Calculated properties

Q: What does DD-RSH-CAM give for Sc-site Ca in cubic scandia (at the 8a Wyckoff position with 6 O nearest neighbours, average distance 2.12 Å) (remark: this charge state isn't settled)?
A: The nearest-neighbor Ca-O distance (charge state +3) is 2.19 Å and the off-centre displacement of the Ca atom at charge +3 is 0.53 Å.